B4 zinc oxide, point defect C_O, defect charge +3, 1 unpaired spin, C shifted off its lattice site, akin to an interstitial-vacancy complex
functional: r2SCAN
C off-centering distance d_off: 1.32 Å